We ran PBE0-D3(BJ)/SMD//B3LYP-D4 on the oxidation of the Si–H bond in SiF3-H by ClO⁻ in water (3 further explicit waters, etchant at 1 mol/L, multistep oxidation) (remark: this method missed its lab check; no saddle was found, so a constrained structure stands in for it) and found that its G(TS1) − G(separated reactants) for Si–O formation at 25 °C is 31.9 kJ/mol.

When vanadium on Ti's site in free-standing monolayer TiS3 is calculated with HSE, the stable charge state at midgap Fermi level is 0.00 e and the only stable charge state is 0.00 e.

When V_O near the HfO2/GaAs(110) interface (3.2 Å into the amorphous HfO2 from interface 1, the upper (110) face of GaAs against HfO2, at a site bonded to 4 Hf) is calculated with HISS (remark: one site in one model; the same calculation in HSE06 missed its lab check), the defect transition level (+1/0) above E_V of GaAs is 0.63 eV.

When an O atom (bonded to 3 Al at 1.79 to 1.96 Å; 4.6 Å into the amorphous Al2O3 from the interface) in a stack of orthorhombic HfO2(100) slab supported on non-crystalline Al2O3 is calculated with r2SCAN ΔSCF on HSE06 geometries (remark: atoms' shifts narrowly missed their lab check; one small model of the interface), the E_B − ⟨E_B⟩ for O 1s (average taken inside the amorphous Al2O3) is -0.14 eV.

When Nb on Si's site in 4H-SiC (space group P63mc) (4H polytype, quasi-cubic (k) Si site, charge -1, 2 unpaired electrons, no free-carrier scattering, 1e20 defects/cm³, 300 K, relaxation-time approximation) is calculated with PBEsol (partly with r2SCAN force constants) + T-matrix and Boltzmann transport (remark: the same calculation in r2SCAN missed its lab check on dopants that give free carriers; the defect's scattering is probably a little low; leaves out scattering by the defect's spin or reorientation; rough, as its electronic state depends on the k-points; sensitive to a small gap between the defect's levels), the phonon frequency at 50% thermal conductivity accumulation is 2.4 THz and the mean free path below which phonons carry 50% of the heat is 1300 nm.

We ran r2SCAN+rVV10 on a short-circuited Pt(001)/BaTiO3(001)/Pt(001) capacitor with a tetragonal P4mm film (25 cation planes thick, ending in BaO, fcc Pt strained to fit the film, abrupt single-domain model, planes counted from the interface that the polarization points away from) (remark: not checked against measurements) and found that its N(E_F) in cation plane 13 is 4e-10 per eV per cation, its N(E_F) in cation plane 14 is 1.6e-08 per eV per cation, its N(E_F) in cation plane 15 is 2.5e-10 per eV per cation, its N(E_F) in cation plane 16 is 1.3e-07 per eV per cation, its N(E_F) in cation plane 17 is 2.1e-09 per eV per cation and its N(E_F) in cation plane 18 is 1.8e-06 per eV per cation.

We ran HSE06 on r2SCAN geometries on interstitial Zn at the Al core of the 30° Shockley partial in AlP (space group F-43m) (Burgers vector 1/6⟨112⟩, line along ⟨110⟩, glide plane (111), core structure: glide set, with its core atoms paired along the line, one defect per 15.5 Å of line) (remark: the same calculation in r2SCAN missed its lab check in Si; includes the potential of a charged line, which depends on the cell) and found that its binding energy to the dislocation (positive = attractive) at a Fermi level 1.21 eV above the VBM is 1.22 eV and its binding energy to the dislocation (positive = attractive) at a Fermi level 2.28 eV above the VBM is 1.29 eV.

When the aqueous etch step in which H2O cleaves the Ge-Ge bond of GeH(GeH3)2-GeH3 (cluster model of Ge) with assistance from H3PO4 (3 further explicit waters, etchant at 1 mol/L, an alternative to the lowest path found, dissociative path) is calculated with ωB97M-V/C-PCM//B3LYP-D4 (remark: this method missed its lab check; rough, as a constrained structure stands in for a saddle; ωB97M-V's barriers for Ge and SiGe are far above those from measured etch rates), the ΔG‡(25 °C, largest rise from reactants or any earlier minimum) is 211.8 kJ/mol.

We ran r²SCAN on interstitial oxygen in amorphous indium gallium zinc oxide (In:Ga:Zn = 1:4:1) (charge 0, as a peroxide ion, with O bonded to Ga at 1.94 Å, In at 2.22 Å, and O bonded to Ga at 1.93 Å, Ga at 2.27 Å) (remark: a learned potential made the glass) and found that its r(O–O) is 1.460 Å, its largest harmonic vibrational wavenumber with only the defect atoms free to move is 920 cm^-1 and its ⟨q_Bader⟩ of those O atoms is -0.71 e.

When hexagonal 2H-MoSe2 (P63/mmc) with Mo sites 4.17% occupied by V (6.7×10²⁰ dopants/cm³) (bulk layered crystal, periodic array of neutral dopants, at the undoped r2SCAN+rVV10 lattice, no spin-orbit coupling) is calculated with LAK on r2SCAN+rVV10 geometries (remark: not checked against measurements; the sampled k-points may miss some valleys), the depth of the Fermi level below the VBM (pristine host, same hole density, compensating jellium) is 0.293 eV.

We ran DD-PBE0 on HSE06 geometries on the Al–Al complex (Al_{Ge}–Al_{Ge}) in α-quartz GeO2 (space group P3_121) (charge -1, spin 1/2, about C1 symmetry, nucleus: O with 2 Al at 1.83 to 1.84 Å, with the most spin) and found that its ¹⁷O Fermi contact term is -53.3 MHz, its anisotropic ¹⁷O hyperfine coupling constant b (A∥ = a + 2b) is -135 MHz, its C_Q(¹⁷O) is -16.0 MHz and its local spin population from Voronoi analysis is 0.930 electrons.

We ran HSE on a near-interface Ga dangling bond backed by three N, SiO2 on GaN(1-100) (0.7 Å into the GaN from interface 2, total charge 0, reaction: Ga• + HF → Ga-F + H) (remark: one path at one site in one model; an end point may not be fully relaxed; not checked against measurements) and found that its E_FS − E_IS is 0.90 eV.

When the reaction O-W(NtBu)2(NMe2)* + H2O → O-W(NtBu)(NHtBu)(NMe2)(OH)* (addition across a double bond; following O-H* + W(NtBu)2(NMe2)2 → O-W(NtBu)2(NMe2)* + HNMe2; the grafted W is bonded to one O of the surface) on (101) face of α-cristobalite (SiO2) bearing 4.9 single silanols (≡Si–OH) per square nanometre (1.63 nm² cell) is calculated with rev-vdW-DF2//r2SCAN+rVV10 (remark: not checked against measurements), the forward barrier from the adsorbed state is 0.46 eV, the relative energy of the TS (separated reactants = 0) is -0.26 eV and the activation energy of the backward reaction is 0.48 eV.

We ran r2SCAN with HSE06 band edges on a Si atom occupying a P lattice site in Ga3AlP4 (space group P-43m) (an ordered alloy, with the pure elements as reservoirs) (remark: not checked against measurements) and found that its formation energy ΔE_f with the Fermi level at the center of the bandgap is 1.76 eV and its most stable charge state with the Fermi level at midgap is -1 e.

We ran r2SCAN+rVV10 on the reaction 1/2 S2(g) → S(surface) on S adsorbed on clean TiN(100), coverage 8.4 nm⁻² (0.71 nm² cell) (remark: not checked against measurements; a rebuilt layer, which a real surface needn't reach; the slab may be too thin) and found that its coverage-averaged reaction energy, 0 → this coverage is -1.41 eV and its mean energy change of the reaction on going from 5.6 nm⁻² to this coverage is -1.23 eV.

When the C–H complex (C_{O}–H_{i}) in cubic In2O3 (net spin 1 μB at charge 0 and 0 μB at charge -1) is calculated with HISS (remark: one charge is never the lowest (negative U); this method missed its lab check), the ε(0/-1) − E_v is 2.82 eV and the E_c − ε(0/-1) is 0.73 eV.

We ran r²SCAN on an Au atom occupying a vanadium lattice site in VN (space group P-6m2) (rich limits set by the pure elements or spontaneous vacancies, ignoring other compounds) (remark: not checked against measurements) and found that its Au impurity formation energy in the V-rich limit, referenced to bulk Au is 7.82 eV and its Au impurity formation energy in the N-rich limit, referenced to bulk Au is 5.12 eV.

When vacancy-mediated Hf diffusion in ZrN (space group Fm-3m) (on Zr's site, paired with a vacancy of Zr) is calculated with r²SCAN, the hafnium Bader net charge in the minimum-energy state is 2.16 e, the Hf magnetic moment in the lowest-energy configuration is 0 Bohr magnetons, the relaxation volume Ω_rel of the lowest-energy state is -4.0 Å³ and the shortest Hf–N interatomic distance in the most stable configuration is 2.22 Å.

When the recoil ejection of Br from the surface of hydroxylated monoclinic HfO2(001), with 7.6 bridging OH per nm², then modified (OH replaced by Br: 3.8 per nm²) (kick along the outward normal to the Br atom, which has 2 Br-Hf bonds to the surface and lies 0.87 Å below the highest atom, 1.06 nm² cell at 0 K) is calculated with RPBE on r2SCAN geometries (remark: not checked against measurements), the neutral Br removal energy at frozen geometry is 4.81 eV.

When Ni3Al (space group Pm-3m) (L12 structure, in shear on (111) along [-1-12], other stresses relaxed) is calculated with GGA-PBEsol (remark: not checked against measurements; approximate; only a few wavevectors were tested), the true stress at the onset of the first instability (elastic) is 11.5 GPa and the engineering shear strain at which the crystal first becomes unstable is 14.1 %.

We ran optB86b-vdW on r2SCAN geometries on Ag on Ti's site in RuTi (space group Pm-3m) (rich limits set by the pure elements or spontaneous vacancies, ignoring other compounds) (remark: not checked against measurements; may not be converged with the cell's size) and found that its Ag impurity formation energy in the Ru-rich limit, referenced to bulk Ag is 0.90 eV and its Ag impurity formation energy in the Ti-rich limit, referenced to bulk Ag is 2.42 eV.

We ran r²SCAN on the 11 O atoms (those within 4 Å of the defect) at interstitial H (charge -1; as H on metal; nearest metals Zn at 1.6 Å, In at 1.9 Å, Zn at 2.4 Å, Zn at 3.1 Å and Zn at 3.4 Å) in a-InZnO (In:Zn = 1:3) (remark: not checked against measurements; a learned potential made the glass; usually not the lowest form at this charge; without the cell's charged background, about 0.2 eV higher per unit of positive charge) and found that its mean initial-state ΔE_B(O 1s) relative to the same atoms with no defect is 0.00 eV.

We ran BEEF-vdW on rescaled rev-vdW-DF2 geometries on N-terminated ε-TaN(10-11) with one Ta atom 3.7 Å below the surface replaced by W (remark: the same calculation in rev-vdW-DF2 missed its lab check on pure metals) and found that its E_sub (W replacing Ta, solid W and Ta as references) is 2.21 eV.

We ran rev-vdW-DF2 on an ordered monolayer of the carboxylic acid C5H10O2 (R-COOH → RCOO* + ½ H2, R = butyl) on bare Re(0001) surface (5.08 molecules per nm², 1 per cell) (remark: this kind of calculation missed its lab check; such changes were mostly too negative) and found that its ΔΦ is -1.88 eV.

We ran B3LYP-D4/C-PCM on the aqueous cleavage of the Ge-O bond of Ge(GeH3)(OH)2-OGeH3 (a cluster model of germanium's native oxide) by H2O2 (keeping its O-O bond) (3 further explicit waters, etchant at 1 mol/L, associative path) (remark: this method missed its lab check) and found that its Gibbs energy change at 25 °C on going from the structure at the foot of the ωB97M-V barrier to the one at its top is 73.5 kJ/mol.

When the N–vacancy complex (N_{O}–Vac_{O}) in α-SnO (space group P4/nmm) (charge -1, C1 but nearly C2 symmetry) is calculated with PBEsol at r2SCAN's lattice, the average distance between the defect N atom and 4 neighboring Sn atoms is 2.179 Å.

When the ligand transfer O* + CF4 → O-CF3* + F*, which hands F to a top Ti atom (originally bonded to 5 O) on bare TiO2 anatase (101) (1.55 nm² cell) is calculated with r2SCAN+rVV10, the fluorine-titanium distance in the transition-state geometry, for the bond that forms is 1.94 Å, the carbon-oxygen distance in the transition-state geometry, for the bond that forms is 2.14 Å, the r(C-F) at the TS, bond broken is 2.03 Å and the lower bound on the imaginary-mode wavenumber of the transition state is 355 cm^-1.

When the F–Mg complex (F_{O}–Mg_{Zr}) in monoclinic ZrO2 (space group P2_1/c) (charge 0, spin 1/2, on the O site with 3 Zr at a mean 2.09 Å, about C1 symmetry, nucleus: O with 3 Zr at 2.05 to 2.21 Å, 2.66 Å from the atom with the most spin) is calculated with r2SCAN on HSE06 geometries (remark: this charge is never the stable one; in a test radical the isotropic part was over 25% off the all-electron value), the ¹⁷O Fermi contact term is -16.8 MHz and the anisotropic ¹⁷O hyperfine coupling constant b (A∥ = a + 2b) is -13.2 MHz.

When an H atom (of a hydroxyl; nearest O at 0.992 and 1.65 Å; its O has Zn at 2.01 Å (which has 4 O), Ga at 2.03 Å (5 O), Zn at 2.12 Å (4 O)) at interstitial H (charge +1; as a hydroxyl; nearest metals Ga at 2.4 Å, Zn at 2.4 Å, Zn at 2.6 Å, In at 2.6 Å and In at 2.7 Å) in amorphous indium gallium zinc oxide with an atomic ratio of In:Ga:Zn = 3:2:1 is calculated with r²SCAN (remark: such values missed their lab check, which had only other elements; a learned potential made the glass), the ²H QCC (C_Q) is 0.204 MHz and the quadrupole asymmetry parameter η is 0.06.

We ran r2SCAN on HSE06 geometries on the Zn–Cr complex (Zn_{Si}–Cr_{i}) in Si-I (charge 0, spin 2, about Cs symmetry, nucleus: Si with 3 Si at 2.34 to 2.36 Å, 1 Zn at 2.53 Å and 1 Cr at 2.61 Å, 2.61 Å from the atom with the most spin, mean of 2 alike) (remark: the isotropic part lacks core polarization) and found that its A_iso(²⁹Si) is 18.4 MHz and its anisotropic ²⁹Si hyperfine constant b (A∥ = a + 2b) is 2.74 MHz.

We ran r2SCAN+rVV10 on the reaction 1/2 N2(g) → N(surface) on N/W(110) with 1.2 N atoms nm⁻² adsorbed on the originally clean surface (0.85 nm² cell) (remark: this method missed its lab check) and found that its coverage-averaged reaction energy, 0 → this coverage is -2.16 eV.

We ran RPBE on rescaled r2SCAN geometries on a suspended 1.15 nm diameter [2-1-10]-oriented nanowire of Ni2Al3 (space group P-3m1) (31 atoms per repeat, as Al19Ni12) and found that its N(E_F) is 0.308 states/(eV atom).